4-atom Ag cluster on bare Ta-terminated θ-TaN(0001), unreacted with the surface by RPBE (remark: the same calculation in r2SCAN+rVV10 missed its lab check) => energy of the heaped or upright form less the flat-lying form 0.84 eV
a 3-atom Sb cluster on a free monolayer of MoS2, with one top S in 16 missing, unreacted with the surface by r²SCAN+rVV10 (remark: this method missed its lab check; the flat form isn't level) => energy of the heaped or upright form less the flat-lying form -0.80 eV
In_5 cluster on the clean TiN(100) surface, unreacted with the surface by RPBE (remark: the same calculation in r2SCAN+rVV10 missed its lab check; a larger cell may hold a lower, longer shape) => energy of the heaped or upright form less the flat-lying form 0.08 eV
Mo_4 cluster on the clean α-Al2O3(0001) surface, unreacted with the surface by HSE06+D3(BJ)//r²SCAN+rVV10 (remark: the same calculation in r2SCAN+rVV10 missed its lab check; the program warned about an electronic state; the flat form isn't level) => energy of the heaped or upright form less the flat-lying form 0.20 eV